Computed values

| crystal | case | theory | remark | result |
|---|---|---|---|---|
| Ru atom inserted into amorphous CaMgSi2O6 | charge +1, Fermi level at mid-gap, mean over cells' lowest sites | r2SCAN+rVV10 on r2SCAN geometries | not checked against measurements; a learned potential made the glass | solution energy referenced to bulk Ru 3.51 eV; solution energy relative to a free Ru atom -3.16 eV |
| short-circuited W(110)/Pca2_1-Hf0.5Zr0.5O2(001)/W(110) heterostructure | 8 cation planes thick, ordered alloy, bcc W strained to fit the film, abrupt single-domain model, polarization counted from cubic fluorite, with Ti in place of all the outermost cations at its top interface, at the top electrode | PBEsol on r2SCAN+rVV10 geometries | the same calculation in r2SCAN+rVV10 missed its lab check; includes any change in the interface's bonding | electron barrier with polarization pointing away from the electrode minus that with it pointing toward the electrode -0.32 eV |